Computed values

With HSE06-D3(BJ)//r²SCAN+rVV10, we obtain for the reaction MoCl5 → MoCl4* + Cl* at a full inhibitor layer of (dimethylamino)trimethylsilane (bound by SiMe3(NMe2) → SiC3H9* + C2H6N*; 0.7 per nm²) on amorphous SiO2 dried to 1.4 free OH per nm², with strained Si atoms exposed (A = 1.45 nm² per cell) (remark: not checked against measurements; one patch of a glass that a learned potential made; the slab has a lower form) a transition-state level, with the zero of energy at the separated reactants of 0.07 eV, a reaction barrier from the adsorbed state of 1.06 eV and a ΔE, separated reactants → adsorbed products of -1.55 eV.